compound; system; theory; ZPL energy for electron capture by the 0 charge state [eV]; relaxation energy for electron capture in charge state 0 [eV]; average vibrational quantum for electron capture by a centre of charge 0 [meV]; Huang–Rhys factor (lower bound) for electron capture in the 0 charge state; classical electron capture barrier ΔEb (initial charge 0) [eV]; luminescence peak if a centre of charge 0 captures an electron radiatively [eV]
double perovskite Ba2InO6Ta; potassium substitutional on barium (K_{Ba}); r²SCAN with HSE06 band edges; 5.25; 1.03; 48; 21.6; 4.33; 4.22